Calculated properties

r2SCAN run on Ru (ruthenium) (P63/mmc, #194), cleavage fracture on a (0001) plane decorated with Cu_Ru substitutional defects, 7.9 Cu per nm² or 1 per 2 primitive cells of the plane, neutral cell, cut between atomic planes 2.13 Å apart (remark: not checked against measurements; r2SCAN probably overstates the clean faces' magnetism) finished: change in the rigid work of separation per Cu atom (from the pure crystal's) = -0.88 eV, peak traction (in rigid separation) = 32.9 GPa, relative change in the peak traction (from the pure crystal's) = -16.9 %